First-principles data

V2SiC in P6_3/mmc, no. 194 by r²SCAN => interband ε2 (3 eV) 13, interband ε2 (5 eV) 15
Sr3Pt4Zn7 in C2/m, no. 12 by r²SCAN => interband ε2 (0.5 eV) 84, interband ε2 (0.75 eV) 48, interband ε2 (1 eV) 48, interband ε2 (1.25 eV) 33, interband ε2 (1.5 eV) 27, interband ε2 (2 eV) 15
Ca2IrPt3Sn4 in P-4m2, no. 115 by r²SCAN => interband ε2 (0.5 eV) 48, interband ε2 (0.75 eV) 39, interband ε2 (1 eV) 37, interband ε2 (1.25 eV) 32, interband ε2 (1.5 eV) 25, interband ε2 (2 eV) 16
NbNi6Al in P4/mmm, no. 123 by r²SCAN => interband ε2 (0.5 eV) 7.4, interband ε2 (0.75 eV) 33, interband ε2 (1 eV) 73, interband ε2 (1.25 eV) 58, interband ε2 (1.5 eV) 50, interband ε2 (2 eV) 34
Th3AlC3 in P4/mmm, no. 123 by r²SCAN => interband ε2 (3 eV) 8.9, interband ε2 (5 eV) 7.8
ErPd2Ge in Pnma by r²SCAN => interband ε2 (0.5 eV) 45, interband ε2 (0.75 eV) 37, interband ε2 (1 eV) 27, interband ε2 (1.25 eV) 26, interband ε2 (1.5 eV) 25, interband ε2 (2 eV) 24
SrRh6Ga12 in R-3m, no. 166 by r²SCAN => interband ε2 (0.5 eV) 70, interband ε2 (0.75 eV) 48, interband ε2 (1 eV) 30, interband ε2 (1.25 eV) 24, interband ε2 (1.5 eV) 21, interband ε2 (2 eV) 19
Y2PtAl3 in R-3m, no. 166 by r²SCAN => interband ε2 (3 eV) 9.0, interband ε2 (5 eV) 11